First-principles data

PBEsol predicts that the band of the Si-O stretch of OH bonded to Si (mixed with the motion of the slab's own bonds; bend of OH bonded to Si; one mode per cell) at the reacting site before the step O-Hf(C5H5)(NMe2)(OH)* + H2O → O-Hf(C5H5)(OH)2* + HNMe2 (earlier: HfCp(NMe2)3 binds at O-H and loses NMe2 as HNMe2, then H2O replaces the grafted group's NMe2 with OH, releasing HNMe2) on alpha-cristobalite SiO2 (101) surface carrying 4.9 × 10¹⁴ single silanols/cm² (simulation cell of 1.6 nm²) (remark: not checked against measurements; rough, from few k-points) has an infrared intensity (per cell, summed over both in-plane directions) of 54 km/mol.